Simulation summary

In3BP4 (#160) by vdW-DF-cx → atomic volume 22.6 Å^3/atom
Eu2Cu2In (Immm) by r²SCAN → atomic volume 23.4 Å^3/atom
NbSn (#198) by optB88-vdW → atomic volume 20.7 Å^3/atom
MoHfTaC3 (#44) by MS-B86bl → atomic volume 11.2 Å^3/atom